formula; symmetry; theory; result
Hf4TlInC2; P-6m2, No. 187; r²SCAN; "interband ε2 (0.5 eV) 18; interband ε2 (0.75 eV) 19; interband ε2 (1 eV) 24; interband ε2 (1.25 eV) 25; interband ε2 (1.5 eV) 17; interband ε2 (2 eV) 19"
Pt3Cu2In; Cmmm; r²SCAN; "interband ε2 (0.5 eV) 31; interband ε2 (0.75 eV) 19; interband ε2 (1 eV) 20; interband ε2 (1.25 eV) 19; interband ε2 (1.5 eV) 20; interband ε2 (2 eV) 17"
Sc2Mg3Ag2; C2/m, No. 12; r²SCAN; "interband ε2 (3 eV) 11; interband ε2 (5 eV) 2.9"
Pd2Pt3Al2; C2/m; r²SCAN; "interband ε2 (0.5 eV) 67; interband ε2 (0.75 eV) 47; interband ε2 (1 eV) 36; interband ε2 (1.25 eV) 28; interband ε2 (1.5 eV) 24; interband ε2 (2 eV) 21"
MoPd9Zn2; P4/mmm, No. 123; r²SCAN; "interband ε2 (0.5 eV) 92; interband ε2 (0.75 eV) 69; interband ε2 (1 eV) 56; interband ε2 (1.25 eV) 45; interband ε2 (1.5 eV) 51; interband ε2 (2 eV) 27"
KRu2P2; I4/mmm; r²SCAN; "interband ε2 (3 eV) 12; interband ε2 (5 eV) 6.6"
NiRh3Ge4; Pm, No. 6; r²SCAN; "interband ε2 (3 eV) 17; interband ε2 (5 eV) 12"
Ta3SbS8; P63mc; r²SCAN; "interband ε2 (3 eV) 7.7; interband ε2 (5 eV) 7.5"
Pt3AuAs8; R-3, No. 148; r²SCAN; "interband ε2 (0.5 eV) 10; interband ε2 (0.75 eV) 4.9; interband ε2 (1 eV) 8.4; interband ε2 (1.25 eV) 11; interband ε2 (1.5 eV) 18; interband ε2 (2 eV) 24"
ordered Hf0.5Ti0.5Ir3; P4/mmm, No. 123; r²SCAN; "interband ε2 (0.5 eV) 56; interband ε2 (0.75 eV) 30; interband ε2 (1 eV) 34; interband ε2 (1.25 eV) 36; interband ε2 (1.5 eV) 22; interband ε2 (2 eV) 22"
Sn3Sb; C222, No. 21; r2SCAN+rVV10; "interband ε2 (0.5 eV) 92; interband ε2 (0.75 eV) 52; interband ε2 (1 eV) 53; interband ε2 (1.25 eV) 58; interband ε2 (1.5 eV) 40; interband ε2 (2 eV) 22"
TbRu3B2; P6/mmm, No. 191; r²SCAN; "interband ε2 (0.5 eV) 58; interband ε2 (0.75 eV) 48; interband ε2 (1 eV) 53; interband ε2 (1.25 eV) 46; interband ε2 (1.5 eV) 20; interband ε2 (2 eV) 14"
AgTa2O6; P4/mmm, No. 123; r²SCAN; "interband ε2 (0.5 eV) 5.1; interband ε2 (0.75 eV) 3.6; interband ε2 (1 eV) 1.5; interband ε2 (1.25 eV) 0.57; interband ε2 (1.5 eV) 2.7; interband ε2 (2 eV) 1.5"
Sc4BiSb3; I4/mmm, No. 139; r2SCAN+rVV10; "interband ε2 (0.5 eV) 5.0; interband ε2 (0.75 eV) 4.6; interband ε2 (1 eV) 14; interband ε2 (1.25 eV) 17; interband ε2 (1.5 eV) 18; interband ε2 (2 eV) 16"
Ag5Sb3; Cmmm, No. 65; r²SCAN; "interband ε2 (3 eV) 11; interband ε2 (5 eV) 5.4"
Y3Mg3CuSn2; P-62m, No. 189; r²SCAN; "interband ε2 (0.5 eV) 24; interband ε2 (0.75 eV) 31; interband ε2 (1 eV) 27; interband ε2 (1.25 eV) 28; interband ε2 (1.5 eV) 25; interband ε2 (2 eV) 23"
La3NiAl4; Pmmn, No. 59; r²SCAN; "interband ε2 (3 eV) 12; interband ε2 (5 eV) 7.5"
Y4Mg3Rh2; P2/m, No. 10; r²SCAN; "interband ε2 (0.5 eV) 80; interband ε2 (0.75 eV) 47; interband ε2 (1 eV) 30; interband ε2 (1.25 eV) 24; interband ε2 (1.5 eV) 22; interband ε2 (2 eV) 16"
Sr5GeSi2; I4/mcm, No. 140; r²SCAN; "interband ε2 (3 eV) 11; interband ε2 (5 eV) 5.2"
HfNiPd2; P4/mmm, No. 123; r²SCAN; "interband ε2 (3 eV) 25; interband ε2 (5 eV) 9.0"
KB6 (potassium hexaboride); Pm-3m, No. 221; r²SCAN; "interband ε2 (0.5 eV) 15; interband ε2 (0.75 eV) 12; interband ε2 (1 eV) 4.2; interband ε2 (1.25 eV) 2.1; interband ε2 (1.5 eV) 1.0; interband ε2 (2 eV) 0.17"
BaPdAl2; Cmcm; r²SCAN; "interband ε2 (0.5 eV) 50; interband ε2 (0.75 eV) 45; interband ε2 (1 eV) 31; interband ε2 (1.25 eV) 18; interband ε2 (1.5 eV) 12; interband ε2 (2 eV) 8.9"
CsHg3F9; P6/mmm, No. 191; r²SCAN; "interband ε2 (3 eV) 0.75; interband ε2 (5 eV) 1.6"
Zr2Pd9Sb; P4/mmm, No. 123; r²SCAN; "interband ε2 (0.5 eV) 25; interband ε2 (0.75 eV) 37; interband ε2 (1 eV) 29; interband ε2 (1.25 eV) 32; interband ε2 (1.5 eV) 34; interband ε2 (2 eV) 31"
LaPd9In2; P4/mmm, No. 123; r²SCAN; "interband ε2 (3 eV) 12; interband ε2 (5 eV) 7.4"
HfZr4Ag; P4/mmm; r²SCAN; "interband ε2 (3 eV) 14; interband ε2 (5 eV) 7.1"
Li2Mn2As2H; I4/mmm, No. 139; r²SCAN; "interband ε2 (3 eV) 6.6; interband ε2 (5 eV) 7.5"
LaNb2Al4; I4/mmm; r²SCAN; "interband ε2 (0.5 eV) 55; interband ε2 (0.75 eV) 41; interband ε2 (1 eV) 34; interband ε2 (1.25 eV) 24; interband ε2 (1.5 eV) 23; interband ε2 (2 eV) 17"
Y2CoGe; Amm2; r²SCAN; "interband ε2 (0.5 eV) 27; interband ε2 (0.75 eV) 25; interband ε2 (1 eV) 29; interband ε2 (1.25 eV) 22; interband ε2 (1.5 eV) 22; interband ε2 (2 eV) 17"
La21Mn8C12Sb7; Fm-3m, No. 225; r²SCAN; "interband ε2 (3 eV) 11; interband ε2 (5 eV) 8.5"
ordered Zr0.5Ti0.5Si; Pmn21, No. 31; r²SCAN; "interband ε2 (3 eV) 13; interband ε2 (5 eV) 12"
Nb3Zn2N; P4132, No. 213; r²SCAN; "interband ε2 (0.5 eV) 58; interband ε2 (0.75 eV) 39; interband ε2 (1 eV) 38; interband ε2 (1.25 eV) 35; interband ε2 (1.5 eV) 34; interband ε2 (2 eV) 28"